According to mBEEF, Hf3N4 in Fd-3m has a ΔE relative to I-43d of -120.7 meV atom⁻¹.